First-principles data

crystal  space group  method  cell volume per atom [Å³ per atom]
Ni8Co  I4/mmm, no. 139  EAM (force field)  11